a mean-field microkinetic model on rev-vdW-DF2 (worse than guessing on published processes) run on thermal ALD of NiSi2 on Si-terminated NiSi2(111) from Ni(dmap)2, then SiH2Cl2, doses: 10 Pa for 2 s then 100 Pa for 10 s, with 5 s purges, dmap: 1-dimethylamino-2-propoxide (remark: this model missed its lab check; growth from the precursor alone may be false; the model has no sink for the precursor's carbon, so any that stays limits growth; some by-products' volatility is assumed; saturation is unsure, as dense layers rebuild the surface; no growth of NiSi2, with solid SiO2 favoured; that may be false, as this functional puts deposition too far uphill; not yet steady) finished: net Ni atom uptake per ALD cycle at 300 °C = 0.00 atoms/nm², net Si atom uptake per ALD cycle at 300 °C = 0.0063 atoms/nm²
a mean-field microkinetic model on r2SCAN+rVV10//rev-vdW-DF2 (worse than guessing on published processes) run on thermal ALD of Ni2Si on Ni-terminated δ-Ni2Si(100) (axes b < a < c) from Ni(Me-amd)2, then SiH4, doses: 10 Pa for 2 s then 100 Pa for 10 s, with 5 s purges, Me-amd: N,N'-dimethylacetamidinate (remark: this model missed its lab check; growth from the precursor alone may be false; the precursor already loosens a ligand as it lands; the model has no sink for the precursor's carbon, so any that stays limits growth; saturation is unsure, as dense layers rebuild the surface; unlimited, CVD-like growth from an endless supply of gas, off the film's composition, with solid C favoured) finished: net Ni atom uptake per ALD cycle at 400 °C = 130000 atoms/nm², net Si atom uptake per ALD cycle at 400 °C = 270000 atoms/nm²
a mean-field microkinetic model on optB88-vdW//rev-vdW-DF2 (worse than guessing on published processes) run on AB-type thermal ALD of NiSi (A = Ni(TMEDA)Cl2, B = SiH2Cl2) on the Ni,Si-terminated NiSi(111) surface, doses: 10 Pa for 2 s then 100 Pa for 10 s, with 5 s purges, tmeda: tetramethylethylenediamine (remark: this model missed its lab check; growth from the precursor alone may be false; the model has no sink for the precursor's carbon, so any that stays limits growth; some by-products' volatility is assumed; self-limited growth; the amount may depend on the film's assumed reach) finished: net Ni atom uptake per ALD cycle at 400 °C = 9.7 atoms/nm², net Si atom uptake per ALD cycle at 400 °C = 9.3 atoms/nm²